Calculated properties

- γ-MgH2 (Pbcn): the RPA on two polymorphs RPA correction to the energy difference E − E_start 0.0 meV per atom, RPA energy relative to the starting structure 0.0 meV per atom, reduction in the energy above the starting structure due to the RPA correction 0.0 meV per atom
- GaBiO₃ (R3c, No. 161): HSE computed energy gap 4.30 eV